Calculated properties

With RPBE on r²SCAN geometries, we obtain for the recoil ejection of O from the surface of reconstructed amorphous HfO$_{2}$ with F (PKA: O with 3 O–Hf bonds to the surface, depth from topmost atom: 3.15 Å, direction: outward normal, cell: 1.19 nm², temperature: 0 K) (remark: not checked against measurements; a learned potential made the glass) a rigid dissociation energy for loss of neutral O (no atoms relaxed) of 8.87 eV.
With HSE06 on r²SCAN geometries, we obtain for the recoil ejection of SiH2 from the surface of HCl-treated Si(110) (starting termination of one H per top Si, uptake of 0.8 HCl per nm²) (whole SiH$_{2}$ group kicked along the outward surface normal, 2 Si–Si bonds to the surface, group's Si atom 1.36 Å below the topmost atom, 1.25 nm² cell, 0 K) (remark: the same calculation in r2SCAN missed its lab check on differences between elements' cohesive energies) an E$_{removal}$ (neutral SiH$_{2}$ to infinite separation, unrelaxed) of 5.25 eV.